## α-cristobalite SiO2(101) with 4.9 single silanols per nm², reaction O-H* + HfCp(NMe2)3 → O-Hf(C5H5)(NMe2)2* + HNMe2 (HfCp(NMe2)3 = (cyclopentadienyl)tris(dimethylamido)hafnium), 1.63 nm² cell
r2SCAN+rVV10 results
transition-state Bader charge of the reacting O atom: -1.54 e
transition-state Bader charge of the reacting H atom: 0.57 e
transition-state Bader charge of the reacting Hf atom: 2.35 e
transition-state Bader charge of the reacting N atom: -1.25 e